1. LaMn$_{2}$Ga$_{2}$ (I4/mmm): r²SCAN (remark: not the ground state) electronic DOS in a window of about ±0.2 eV centered on the Fermi energy 0.593 states/eV per atom, spin polarization near the Fermi level 16.60 %, largest single-site spin moment (m$_{max}$) 3.996 μB
2. YRu$_{2}$Zn$_{2}$C (P4/mmm): r²SCAN electronic DOS in a window of about ±0.2 eV centered on the Fermi energy 0.427 states/eV per atom, Drude ħω_p (rms average over x, y and z) 4.166 eV, ω$_{p}$ (basal plane) 4.362 eV, unscreened plasma frequency along c 3.744 eV, (ρλ)_avg over directions 14.96 10⁻¹⁶ Ω m², basal-plane ρλ 13.20 10⁻¹⁶ Ω m²
3. La$_{2}$YO$_{3}$ (P$\bar{3}$m1), +1.2% (0001) biaxial strain: LDA electronic DOS in a window of about ±0.2 eV centered on the Fermi energy 0.427 states/eV per atom, elastic strain energy 2.485 meV/atom, mean in-plane normal stress in the tension-positive convention 2.388 GPa
4. Y5Mg (P-6m2), on the lattice of Ca5Mg: HSEsol+SOC electronic DOS in a window of about ±0.2 eV centered on the Fermi energy 1.552 states/eV per atom
5. Zr$_{5}$Mo (C2/m), -1.2% (001) biaxial strain: WC electronic DOS in a window of about ±0.2 eV centered on the Fermi energy 1.314 states/eV per atom
6. Sb$_{4}$AlNAs$_{4}$ (I$\bar{4}$): GGA-PBEsol electronic DOS in a window of about ±0.2 eV centered on the Fermi energy 0.201 states/eV per atom
7. La$_{2}$PtCuZn$_{4}$ (Amm2): r²SCAN electronic DOS in a window of about ±0.2 eV centered on the Fermi energy 0.415 states/eV per atom
8. TaWCN (Pmm2): LDA electronic DOS in a window of about ±0.2 eV centered on the Fermi energy 0.090 states/eV per atom
9. Pd5Ag3 (Cmmm), +0.8% uniaxial strain along [010]: rMS-RPBEl electronic DOS in a window of about ±0.2 eV centered on the Fermi energy 0.806 states/eV per atom, elastic strain energy 0.216 meV/atom, uniaxial stress (+ tensile, − compressive) 0.705 GPa
10. Y$_{4}$AsP$_{2}$Se (P2/m): rev-vdW-DF2 electronic DOS in a window of about ±0.2 eV centered on the Fermi energy 0.215 states/eV per atom
11. HfTiSe$_{2}$Te$_{2}$ (Pm), cell parameters taken from HfZrSe$_{2}$Te$_{2}$: r²SCAN electronic DOS in a window of about ±0.2 eV centered on the Fermi energy 0.254 states/eV per atom
12. Cu$_{2}$HgPbS$_{4}$ (I$\bar{4}$2m), at 4 GPa: v2-sregTM electronic DOS in a window of about ±0.2 eV centered on the Fermi energy 0.202 states/eV per atom
13. Ti$_{5}$Rh$_{3}$ (Im$\bar{3}$m): HSE12 electronic DOS in a window of about ±0.2 eV centered on the Fermi energy 0.847 states/eV per atom
14. La$_{2}$AlSi$_{2}$ (Immm): HSE03+SOC electronic DOS in a window of about ±0.2 eV centered on the Fermi energy 0.578 states/eV per atom
15. PtNiCuAl$_{3}$ (P4mm): HSE electronic DOS in a window of about ±0.2 eV centered on the Fermi energy 0.200 states/eV per atom
16. Ca$_{3}$Zn (Pm$\bar{3}$m): r²SCAN+SOC electronic DOS in a window of about ±0.2 eV centered on the Fermi energy 1.109 states/eV per atom
17. beta-MgAgSb (P4/nmm): PBEsol+D3(BJ) electronic DOS in a window of about ±0.2 eV centered on the Fermi energy 0.150 states/eV per atom
18. BaScHg$_{2}$Al$_{2}$ (P$\bar{3}$m1): LDA (VWN) electronic DOS in a window of about ±0.2 eV centered on the Fermi energy 0.539 states/eV per atom
19. Si$_{2}$Ge$_{3}$C (Imm2), at 5 GPa: LDA electronic DOS in a window of about ±0.2 eV centered on the Fermi energy 0.045 states/eV per atom
20. TlPd$_{5}$As (P4/mmm), cell parameters taken from CdPd$_{5}$As: optB86b-vdW electronic DOS in a window of about ±0.2 eV centered on the Fermi energy 0.157 states/eV per atom
21. CaSc$_{2}$Cu$_{3}$ (P4/mmm): vdW-DF electronic DOS in a window of about ±0.2 eV centered on the Fermi energy 0.832 states/eV per atom
22. TiNbMoCu (F-43m), +1% biaxial strain in the (001) plane: HSEsol electronic DOS in a window of about ±0.2 eV centered on the Fermi energy 0.745 states/eV per atom, ⟨v$_{F}$⟩ 4.171 10⁵ m/s, elastic strain energy 1.733 meV/atom, mean in-plane normal stress in the tension-positive convention 2.007 GPa
23. PdNiSn4 (R-3m), on the lattice of CoNiSn4: BEEF-vdW electronic DOS in a window of about ±0.2 eV centered on the Fermi energy 0.388 states/eV per atom
24. NbNi$_{2}$ (Cmcm), (001) in-plane biaxial strain of +1.6%, no out-of-plane cell relaxation: r²SCAN electronic DOS in a window of about ±0.2 eV centered on the Fermi energy 0.584 states/eV per atom, elastic strain energy 10.24 meV/atom, mean in-plane normal stress in the tension-positive convention 7.507 GPa
25. Ca3AgAl3Sn2 (P-62m): HSE electronic DOS in a window of about ±0.2 eV centered on the Fermi energy 0.188 states/eV per atom
26. Mo$_{3}$In (P4/mmm), cell parameters taken from Ta$_{3}$In: HSE electronic DOS in a window of about ±0.2 eV centered on the Fermi energy 0.482 states/eV per atom, ⟨v$_{F}$⟩ 5.386 10⁵ m/s
27. Pd2AuGaSn (P3m1): r²SCAN electronic DOS in a window of about ±0.2 eV centered on the Fermi energy 0.387 states/eV per atom, Drude ħω_p (rms average over x, y and z) 6.106 eV, ω$_{p}$ (basal plane) 6.719 eV, unscreened plasma frequency along c 4.641 eV, (ρλ)_avg over directions 11.54 10⁻¹⁶ Ω m², basal-plane ρλ 9.798 10⁻¹⁶ Ω m²
28. B$_{3}$GaAs$_{4}$ (P3m1), cell parameters taken from B$_{3}$GaP$_{4}$: r²SCAN+D4 electronic DOS in a window of about ±0.2 eV centered on the Fermi energy 0.102 states/eV per atom
29. BaSrZnSi (R3m), cell parameters taken from BaSrZnAl: vdW-DF3-opt2 electronic DOS in a window of about ±0.2 eV centered on the Fermi energy 0.555 states/eV per atom, ⟨v$_{F}$⟩ 2.448 10⁵ m/s
30. PdNb$_{2}$S$_{4}$Se$_{2}$ (C2/m), +1% axial strain in the [010] direction: HSE06+D3(BJ) electronic DOS in a window of about ±0.2 eV centered on the Fermi energy 0.139 states/eV per atom, elastic strain energy 0.923 meV/atom, uniaxial stress (+ tensile, − compressive) 1.510 GPa
31. NiAlGe (F$\bar{4}$3m), +1.6% axial strain in the [110] direction: MS-PBEl electronic DOS in a window of about ±0.2 eV centered on the Fermi energy 0.335 states/eV per atom, ⟨v$_{F}$⟩ 9.039 10⁵ m/s, elastic strain energy 1.535 meV/atom, uniaxial stress (+ tensile, − compressive) 2.213 GPa
32. Ir$_{3}$Ga$_{2}$Al (P4/mmm): LDA (remark: doubtful: the average over energy may be far from the value at the Fermi level itself, and can even change the other way) electronic DOS in a window of about ±0.2 eV centered on the Fermi energy 0.370 states/eV per atom